Simulation summary

TASK gives an O dangling bond (backed by one Si) near the interface of SiO2 on Si0.75Ge0.25(110) strained to Si (at a depth of 5.8 Å in amorphous SiO₂ from interface 1) (remark: one site in one model; one charge is only metastable; the same calculation in HSE06 missed its lab check) a transition level above valence band of Si0.75Ge0.25 (0/-1) of -0.58 eV.